| compound | symmetry | case | functional | remark | result |
|---|---|---|---|---|---|
| CrAs2 (010) surface | #36 | 17.0 Å film | r²SCAN | - | surface energy 0.91 J/m² |
| Nb2Fe3Co | #194 | Al_Fe, 1 in 18 | r²SCAN | - | lattice constant a 4.892 Å; lattice constant c 7.897 Å; mean distance from the doped site to its 6 nearest neighbours 2.476 Å; change in volume per atom 0.389 % |
| Ca5Ag | C2/m | - | PET-MAD-S 1.6 (machine-learned potential) | - | shear modulus (Hill average) 13.11 GPa; Young's modulus (Hill average) 33.11 GPa; Poisson's ratio (Hill average) 0.263; longitudinal speed of sound in a polycrystal 4.198 km/s; transverse speed of sound in a polycrystal 2.382 km/s; elastic Debye temperature 236.8 K |
| Fe2Co2Al7 (010) surface | #12 | 7.4 Å film | HSE03 | doubtful: it includes the strain energy of another functional's geometry | surface energy 1.88 J/m² |
| PtS4F | #2 | O_F, 1 in 4 | rVV10 | doubtful | net spin moment of the cell 0.333 μB; largest spin moment on one atom 0.043 μB |
| Y2Ga3Al3 | #47 | Ga_Y[0], 32-atom cell | HSE | - | density of states within about 0.4 eV of the Fermi level 0.314 states/eV per atom |
| Ga6PSb5 | #156 | V_Ga[0] (site 4 of 6), 36-atom cell | vdW-DF2 | - | calculated gap between filled and empty levels 0.000 eV |
| Hf2SnSe6 | #12 | V_Se[0] (next to 3 Hf), 27-atom cell, from the pure elements | mBEEF | doubtful: it includes the strain energy of another functional's geometry | defect formation energy 2.19 eV |
| Sr2CuP2O8 (001) surface | #12 | 18.8 Å film | r2SCAN+D3(BJ)-ATM | not the ground state | electron affinity 4.58 eV |
| AgCuIn2TeS3 | #8 | - | r²SCAN | doubtful: the gap is so narrow that the bands may be inverted | hole mass (harmonic mean over directions) 0.171 m_e |
| Fe2Pd2NiPt5 | #1 | - | PET-OMat-S (machine-learned potential) | - | shear modulus (Hill average) 70.93 GPa; Young's modulus (Hill average) 169.0 GPa; highest zone-centre vibration of the computed cell 212.9 cm⁻¹; energy of mixing from FePdNi3 and FePdPt3 in the P-1 structure -13.59 meV/atom; Poisson's ratio (Hill average) 0.191; longitudinal speed of sound in a polycrystal 3.456 km/s |
| ZrPd5In4 (101) surface | #123 | 6.5 Å film | HSE | - | density of states within about 0.2 eV of the Fermi level 0.474 states/eV per atom |